{"formula": "Ba2RuInO6", "sg": "Fm-3m, no. 225", "case": "P substitutional on O, 1 of 18 replaced", "xc": "HSE06", "remark": "not the ground state", "calculated widest band gap in the vicinity of the Fermi level [eV]": 1.257, "calculated energy gap between occupied and unoccupied states [eV]": 1.257, "net μ_spin per cell [μB]": 8, "largest on-site spin moment [μB]": 1.796}
{"formula": "TiNbSi4", "sg": "C2/m, no. 12", "case": "(001) facet, film 14.3 angstroms in thickness", "xc": "PBEsol+DMFT", "calculated E_g [eV]": 0.00}
{"formula": "Sr2YSbO6", "sg": "P21/c", "case": "(010) surface, 5.9 Å film", "xc": "SG4", "calculated lowest direct band-gap energy E_dir [eV]": 2.506}
{"formula": "Ta2Mo5", "sg": "R-3m, no. 166", "case": "(0001) facet, film 12.8 angstroms in thickness", "xc": "HSEsol+SOC", "calculated E_g [eV]": 0.00}